Simulation summary

Cu$_2$Th$_2$O$_7$ (Fd-3m) by r2SCAN+U -> net magnetization 0.00 μB/atom
Rb$_2$SrBeH$_6$ (P2$_1$) by r²SCAN -> theoretical lowest direct bandgap 3.59 eV